## hexagonal elemental ruthenium (P63/mmc), Ru vacancy at the basal ⟨a⟩-type edge dislocation, 1/3⟨11-20⟩(0001) slip system, line direction ξ = ⟨1-100⟩, 1 defect per 9.3 Å of line length
PBEsol results
lowest-energy site to core center distance: 0.5 angstrom
percentage excess in Voronoi volume at its preferred site in the pristine core: -2.8 %

## hexagonal carborundum (P63mc), T2 (I3) stacking fault on (0001)
LDA on r²SCAN geometries results
−eΔφ across the fault, going toward the cation face (φ = electrostatic potential): -0.250 eV

## a-InGaZnO4 (cooling rate 270 K/ps), O atom (bonded to 2 In and 2 Ga; 3.32 Å from the defect) at an O vacancy (charge 0; the missing O was bonded to 2 In and 1 Zn; nearest metals Zn at 1.7 Å, In at 1.8 Å, In at 2.3 Å, Ga at 3.2 Å and Ga at 3.2 Å)
LAK on r²SCAN geometries results
remark: such values missed their lab check; a learned potential made the glass
oxygen-17 quadrupolar coupling C_Q: 3.05 MHz

## orthorhombic Al2Ti (Cmmm), substitutional Ti on the Al sublattice paired with a single Al vacancy, with lattice parameters ordered a < b
RPBE + transition-state theory with r²SCAN vibrations results
remark: the same calculation in r2SCAN missed its lab check on diffusion in compounds; uses lower magnetic states in which it wasn't relaxed
log10 of the defect diffusion coefficient along the c axis in cm²/s at 300 °C: -13.3

## elementary step SiF4* → SiF3* + F* at the Co/Si-terminated (100) surface of CoSi
RPBE//rev-vdW-DF2 results
remark: DFT didn't follow the whole path
transition-state energy referenced to the vapor-phase reactant: 1.27 eV

## sapphire (aluminum(III) oxide), carbon substitutional on aluminum neighboring a germanium substitutional on aluminum (C_Al–Ge_Al), charge +2, atom: C with 3 O at 1.30 Å, part of the defect
r²SCAN ΔSCF results
remark: such values missed their lab check; less sure, as charge may have moved towards the hole
C 1s core-level binding energy shift relative to substitutional C on the Al site in charge state +1: 0.33 eV
final-state relaxation contribution to the C 1s BE shift (reference: C on the Al sublattice at charge +1): 0.05 eV

## wurtzite gallium mononitride, sodium interstitial (Na_i), atoms exchanged with reservoirs of the pure elements
HSE06 results
remark: a lower state may be missing; not checked against measurements
defect formation energy E^f for a mid-gap Fermi level: 3.09 eV
lowest-formation-energy charge state at midgap: 1 e
energy of formation for net charge +1 with the electron chemical potential at the VBM: 1.48 eV

## monoclinic ZrO2 (P21/c), vacancy of Zr, charge -3, spin 1/2, about C1 symmetry, nucleus: Zr with 7 O at 2.07 to 2.25 Å, 3.2 Å from the atom with the most spin
DD-PBE0 on HSE06 geometries results
remark: this charge is never the stable one; the isotropic part is numerically unsure by about 3 MHz; the isotropic part lacks core polarization
isotropic component of the ⁹¹Zr hyperfine tensor: 2.16 MHz

## TiP-type HfP (P63/mmc), r2SCAN structure
HSE06 + Boltzmann transport with a constant mean free path results
remark: the same calculation in r2SCAN missed its lab check
ordinary RH (B ∥ a, B → 0, 295 K): -14.9 ×10⁻¹⁰ m³/C
ordinary Hall resistivity per unit field ρH/B at 295 K for weak B along c (negative for electron-like conduction): -6.79 ×10⁻¹⁰ m³/C
directionally averaged low-field Hall coefficient R0 at T = 295 K: -12.2 ×10⁻¹⁰ m³/C

## isolated neutral Ru–Pb atom pair, lowest electronic state obtained, classical binary collision, repulsive part of the potential only, ruthenium on lead at rest, incident energy in the lab frame
scalar-relativistic r²SCAN results
remark: not checked against measurements
nuclear stopping cross section at 149 eV: 373 eV Å²
nuclear stopping cross section at 446 eV: 729 eV Å²
nuclear stopping cross section at 1488 eV: 1390 eV Å²
nuclear stopping cross section at 4463 eV: 2350 eV Å²

## substrate-free Hf0.5Zr0.5O2 film 8 cation layers thick, cut parallel to the (001) plane of the monoclinic P21/c crystal, Hf/Zr in alternate layers, double-sided adsorption, 2 H2O per side, cell area 27 Å²
PBEsol on r²SCAN+rVV10 geometries results
remark: the same calculation in r2SCAN+rVV10 missed its lab check
E_surf (mean of both faces, relative to the crystal and free H2O at 0 K): -0.1 J/m^2
energy of adsorption on the initially bare film, per H2O (negative when energetically favoured): -1.464 eV

## orthorhombic nickel monosilicide (Pnma), zinc diffusion by exchange with a vacancy, Si-substitutional, in a pair with V_Si, axes chosen so that c > a > b
optB86b-vdW on r²SCAN geometries results
remark: the same calculation in r2SCAN missed its lab check
diffusion activation energy at constant vacancy concentration: 1.45 eV